Computed values

## Ti<sub>4</sub>HfS<sub>3</sub>Se<sub>7</sub> (#156)
r2SCAN results
D(E) averaged from about 0.4 eV below to about 0.4 eV above E<sub>F</sub>: 0.284 states/eV per atom

## YIrInGa4 (P4/mmm)
r2SCAN results
basal-plane resistivity due to electron-phonon scattering at room temperature: 15.33 uOhm cm
c-axis electron-phonon resistivity at room temperature: 23.30 uOhm cm
electron-phonon coupling parameter: 0.342
electron mean free path at room temperature: 11.04 nm

## NiPt<sub>4</sub> (#87)
MACE-MPA-0 (machine-learned potential) results
V/N: 14.9 Å3/atom

## CsBa2TaO5 (Immm), on the lattice of RbBa2TaO5
HLE16 results
orientationally averaged electronic relative permittivity ε<sub>r</sub>,∞: 3.763
static refractive index n(0) averaged over directions: 1.940

## CdZn4S2Te3 (R3m)
WC results
effective mass of electrons: 0.10 m₀

## SnPd<sub>8</sub>Ge (#12)
r2SCAN results
unit-cell edge length a: 8.219 Å
unit-cell parameter b: 7.962 Å
cell parameter along the c axis: 5.480 Å
ρ: 10.40 g/cc
mean nearest-neighbour (NN) spacing: 2.513 Å
lattice parameter β (conventional cell): 111.8 deg

## MgCr2SnO6 (R3), on the lattice of MnCr2SnO6
MACE-MPA-0 (machine-learned potential) results
lowest Γ-point phonon frequency excluding acoustic modes (imaginary reported as negative): 179.3 cm-1

## ZnCd<sub>2</sub>SeTe<sub>2</sub> (#119)
r2SCAN results
calculated band gap: 1.08 eV

## SrLa2SnO6 (R3), at 4 GPa
LDA results
orientationally averaged electronic relative permittivity ε<sub>r</sub>,∞: 4.383
static refractive index n(0) averaged over directions: 2.094
extraordinary minus ordinary refractive index: -0.077

## Cd<sub>2</sub>ZnSe<sub>3</sub> (#156), -3% axial strain along [0001] at fixed cross-section
HSE06 results
mean nearest-neighbour (NN) spacing: 2.536 Å
distance from cadmium to the closest atom in its first coordination shell: 2.604 Å
longest Cd–neighbour distance in the first coordination sphere: 2.618 Å

## IrLaMgGe<sub>2</sub> (#119)
LDA results
D(E) averaged from about 0.2 eV below to about 0.2 eV above E<sub>F</sub>: 0.462 states/eV per atom

## CuAuZr<sub>2</sub> (#65)
r2SCAN results
remark: without LO-TO splitting
maximum zone-center phonon frequency (no LO-TO splitting): 229 cm-1

## Ru<sub>4</sub>V<sub>3</sub>Zr (#229)
HSE06 results
V/N: 14.5 Å3/atom

## InPO2 (R-3m)
SCAN results
remark: doubtful: it includes the strain energy of another functional's geometry
formation energy per atom: -1.05 eV/atom

## LaTiN2 (R-3m)
HSE06 results
V/N: 12.7 Å3/atom

## AgBaSiGe<sub>2</sub> (#107)
LDA results
calculated band gap: 0.00 eV